First-principles data

[PBE] MnFeNi (space group P3m1), -0.75% uniaxial strain along [0001]: electronic density of states near the Fermi level (within about 0.2 eV) = 1.263 states/eV per atom, average vF = 2.813 10⁵ m/s, strain energy Es = 1.023 meV/atom, axial stress under uniaxial loading (tensile positive) = -4.276 GPa
[PBE] delta-tantalum nitride: electronic density of states near the Fermi level (within about 0.2 eV) = 0.425 states/eV per atom, polycrystalline shear modulus in the Voigt-Reuss-Hill approximation = 114.4 GPa, Young's modulus (Voigt–Reuss–Hill average) = 307.9 GPa, elastic tensor component C12 = 143.8 GPa, elastic tensor component C44 = 55.97 GPa, isotropic aggregate VS = 2.763 km s⁻¹ [lab value: TaN (hexagonal): Young's modulus 590 GPa]
[LAK] ScZrRu3Ni3 (space group P-4m2), +1.6% axial strain in the [110] direction: electronic density of states near the Fermi level (within about 0.2 eV) = 0.872 states/eV per atom
[rev-vdW-DF2] Si3C2 (space group R3m), -4.5% (0001) biaxial strain: electronic density of states near the Fermi level (within about 0.2 eV) = 0.124 states/eV per atom, strain energy Es = 45.20 meV/atom, average in-plane stress (tensile positive) = -16.89 GPa
[revPBE] GeSb2S4, sheet, on the lattice of GeSb2Se4 (remark: doubtful): electronic density of states near the Fermi level (within about 0.2 eV) = 0.133 states/eV per atom
[PW91] CaCd2AsBi (space group P3m1), using the CaMg2AsBi cell parameters: electronic density of states near the Fermi level (within about 0.2 eV) = 0.046 states/eV per atom
[PBE+D3(BJ)] VPtSSe3 (space group P3m1): electronic density of states near the Fermi level (within about 0.2 eV) = 0.384 states/eV per atom, degree of spin polarisation around EF = 73.25 %, largest atomic spin magnetic moment = 1.273 μ_B
[PBEsol] CuCd4As3 (space group P-6m2): electronic density of states near the Fermi level (within about 0.2 eV) = 0.321 states/eV per atom
[LDA (VWN)] B2 WMo, -3% axial strain in the [111] direction: electronic density of states near the Fermi level (within about 0.2 eV) = 0.534 states/eV per atom
[LDA] WMo2 (space group P-3m1): electronic density of states near the Fermi level (within about 0.2 eV) = 0.560 states/eV per atom, average vF = 7.817 10⁵ m/s
[LDA+SOC] yttrium monobromide (space group P-3m1): electronic density of states near the Fermi level (within about 0.2 eV) = 1.375 states/eV per atom, average vF = 2.028 10⁵ m/s
[LDA] Ge3C (space group P3m1): electronic density of states near the Fermi level (within about 0.2 eV) = 0.151 states/eV per atom
[MS2] BaPd2As2 (space group C2/m): electronic density of states near the Fermi level (within about 0.2 eV) = 0.464 states/eV per atom
[PBE+D3(BJ)] hcp copper, +0.8% (0001) biaxial strain: electronic density of states near the Fermi level (within about 0.2 eV) = 0.322 states/eV per atom, average vF = 9.946 10⁵ m/s, strain energy Es = 1.033 meV/atom
[rev-vdW-DF2] Cr2Fe2C (space group P4/mmm), -1% axial strain in the [001] direction (remark: doubtful: the average over energy may be far from the value at the Fermi level itself, and can even change the other way): electronic density of states near the Fermi level (within about 0.2 eV) = 0.917 states/eV per atom
[PBE] TaVSe5 (space group I4mm): electronic density of states near the Fermi level (within about 0.2 eV) = 0.565 states/eV per atom, degree of spin polarisation around EF = 26.20 %, largest atomic spin magnetic moment = 0.789 μ_B
[TPSS] BeSnCTe (space group I2_12_12_1), at a pressure of 3 GPa (remark: doubtful): electronic density of states near the Fermi level (within about 0.2 eV) = 0.141 states/eV per atom
[r2SCAN] TaSnS2Se2 (space group P-6m2): electronic density of states near the Fermi level (within about 0.2 eV) = 0.382 states/eV per atom
[LAK] PtIrSi (space group F-43m), using the PtNiSi cell parameters: electronic density of states near the Fermi level (within about 0.2 eV) = 0.258 states/eV per atom, average vF = 11.74 10⁵ m/s
[PW91] half-Heusler MgCuBi, biaxially strained by +2.25% in the (110) plane, cell otherwise fixed: electronic density of states near the Fermi level (within about 0.2 eV) = 0.207 states/eV per atom, average vF = 7.501 10⁵ m/s
[PBEsol] Pb2HfNbO6 (space group P4/mmm): electronic density of states near the Fermi level (within about 0.2 eV) = 0.353 states/eV per atom
[PBEsol] AuCu3Sn4 (space group C2/m), +1.6% (001) biaxial strain: electronic density of states near the Fermi level (within about 0.2 eV) = 0.328 states/eV per atom, strain energy Es = 4.622 meV/atom, average in-plane stress (tensile positive) = 2.293 GPa
[PBE] ZrHfN2 (space group P4/mmm): electronic density of states near the Fermi level (within about 0.2 eV) = 0.320 states/eV per atom, average vF = 9.806 10⁵ m/s, polycrystalline shear modulus in the Voigt-Reuss-Hill approximation = 153.4 GPa, Young's modulus (Voigt–Reuss–Hill average) = 384.6 GPa, elastic tensor component C11 = 456.6 GPa, elastic tensor component C12 = 206.5 GPa
[PBEsol] Sc2V2GeSi (space group P4mm), uniaxially strained by +2% along [100], zero transverse strain: electronic density of states near the Fermi level (within about 0.2 eV) = 0.995 states/eV per atom, degree of spin polarisation around EF = 4.60 %, largest atomic spin magnetic moment = 0.149 μ_B